Calculated properties

| Compound | Symmetry | System | Functional | Result |
|---|---|---|---|---|
| HfZr3O8 | P-4m2 | +1.6% biaxial strain in the (001) plane | GGA-PBE | strain energy per atom 9.284 meV atom⁻¹; average in-plane stress (tensile positive) 8.206 GPa |
| Sn2SSe | Fd-3m | - | revPBE | cell volume per atom 27.0 Å^3/atom |